Calculated properties

We ran HISS + transition-state theory with r²SCAN prefactors on interstitial H in amorphous In-Ga oxide (In:Ga = 1:5) (180-atom sample no. 3) (remark: a learned potential made the glass; the activation energy is too high, to judge by measurements) and found that its log10(D [cm²/s]) (q = +1, T = 100 °C) is -22.6, its log10(D [cm²/s]) (q = +1, T = 200 °C) is -18.1, its log10(D [cm²/s]) (q = +1, T = 300 °C) is -15.2 and its log10(D [cm²/s]) (q = +1, T = 400 °C) is -13.1. We ran r²SCAN + transition-state theory on hydrogen interstitial in a-Ga2O3 (number of atoms: 180, sample index: 3) (remark: a learned potential made the glass; the activation energy is too high, to judge by measurements) and found that its log10 of the defect diffusion coefficient in cm²/s at 100 °C, with the Fermi level at the CBM and trapping at charge -1 is -14.2, its log10 of the defect diffusion coefficient in cm²/s at 200 °C, with the Fermi level at the CBM and trapping at charge -1 is -11.6, its log10 of the defect diffusion coefficient in cm²/s at 300 °C, with the Fermi level at the CBM and trapping at charge -1 is -10.0 and its log10 of the defect diffusion coefficient in cm²/s at 400 °C, with the Fermi level at the CBM and trapping at charge -1 is -8.8.